Calculated properties

PBEsol on HSE06 geometries gives Ru on Hf's site in monoclinic HfO2 (space group P21/c) (charge 0, spin 1, about C1 symmetry, nucleus: O with 3 Hf at 2.15 to 2.28 Å and 1 Ru at 2.19 Å, 2.19 Å from the atom with the most spin) a ¹⁷O Fermi contact term of -4.81 MHz, an anisotropic ¹⁷O hyperfine coupling constant b (A∥ = a + 2b) of -2.13 MHz, a ¹⁷O quadrupolar coupling constant CQ of -2.71 MHz and a Voronoi spin population of the atom of 0.032 electrons.
PBEsol on HSE06 geometries gives the point defect P_O in alpha-quartz silicon(IV) oxide (space group P3221, trigonal) (charge +1, spin 1, about C1 symmetry, nucleus: O with 2 Si at 1.59 to 1.62 Å, 3.09 Å from the atom with the most spin) (remark: the ground state is unsure) a ¹⁷O Fermi contact term of -2.42 MHz, an anisotropic ¹⁷O hyperfine coupling constant b (A∥ = a + 2b) of -3.25 MHz, a ¹⁷O quadrupolar coupling constant CQ of -5.01 MHz and a Voronoi spin population of the atom of 0.045 electrons.